First-principles data

crystal  symmetry  case  method  result  experiment
At6 Cs2 Cu1 Ga1  Cm, monoclinic  -  r²SCAN+rVV10  energy of formation -0.8 eV per atom  -
Co1 Fe4 Ir3  Im-3m, cubic  -  r2SCAN  volume 13 Å³ per atom  -
Hg1 O2 Rb2  I4/mmm, tetragonal  -  r2SCAN  shear modulus 13 GPa; Young's modulus 33 GPa  -
Ga1 Hf1 Mn3 Nb1  P6_3mc, hexagonal  -  r2SCAN  bulk modulus 97 GPa  -
N2 Ta1 Zn1  P2_1/m, monoclinic  -  r2SCAN  calculated band gap 0.1 eV  -
Fe22 Ni7 O40  P-1, triclinic  -  r²SCAN+U  volume 11 Å³ per atom  -
Bi1 Cu3 S4 Sn1  Pm, monoclinic  -  r²SCAN+rVV10  density 5.76 g/cm³; energy above competing phases 65 meV/atom; cohesive energy 3.74 eV/atom; states at Fermi level 0.35 per eV per atom  -
Zr2TiO6  P-1  (110) surface  r2SCAN  surface energy 0.9 J/m²  -
HfO2  Pnma  -  r2SCAN  density 8.29 g/cm³; cohesive energy 7.68 eV/atom  HfO2 (monoclinic, P21/c): cohesive energy = 7.81 eV per atom (atomization enthalpy at 298 K, thermochemical cycle); HfO2 (phase not stated): density = 10.1 g/cm³
Be1 Cd6 Co1 Cr16 S32  Pmm2, orthorhombic  -  r2SCAN  net moment 0.8 μB per atom  -
KCN  P4mm  -  DD-RSH-CAM  calculated band gap 8.9 eV  -
Zr3MoN6  P21  -  r2SCAN  volume 13 Å³ per atom  -
Al2 As5 Ba2 Fe2 Li4 P1  Pmm2, orthorhombic  -  r2SCAN  volume 20 Å³ per atom  -
Ca3 Sc1  P312, trigonal  -  r2SCAN  energy of formation 0.0 eV per atom  -
Y2Si2B  Amm2  -  r2SCAN  density 4.59 g/cm³; energy above competing phases 72 meV/atom; cohesive energy 5.49 eV/atom; states at Fermi level 0.35 per eV per atom  -
Al1 Cr4 Se8  F-43m, cubic  -  r2SCAN  density 5.10 g/cm³; energy above competing phases 11 meV/atom; cohesive energy 3.74 eV/atom; states at Fermi level 0.68 per eV per atom  -